initially bare amorphous HfO2, with O replaced by 2 Br at 0.8 per nm², recoil ejection of Br from the surface, kick along the outward normal to the Br atom, which has 2 Br-Hf bonds to the surface and lies 0.40 Å below the highest atom, 1.19 nm² cell at 0 K, one trajectory after a recoil of 6.696 eV by r²SCAN molecular dynamics (remark: the fragment may still share charge with the slab where its flight was stopped; a learned potential made the glass) -> bromine height increase Δh at 116.64 fs 3.51 Å, bromine height increase Δh at 140.64 fs 4.02 Å
restructured form of amorphous InGaZnO4 with OH, subsequently with OH swapped for Br at 0.9/nm², recoil ejection of Br from the surface, kick along the outward normal to the Br atom, which has 1 Br-In bond to the surface and is outermost, 1.16 nm² cell at 0 K, one trajectory after a recoil of 4.526 eV by r²SCAN molecular dynamics (remark: a learned potential made the glass) -> bromine height increase Δh at 16.3 fs 0.53 Å, bromine height increase Δh at 32.8 fs 1.02 Å, bromine height increase Δh at 52.3 fs 1.53 Å, bromine height increase Δh at 73.3 fs 2.02 Å, bromine height increase Δh at 97.3 fs 2.52 Å, bromine height increase Δh at 122.8 fs 3.01 Å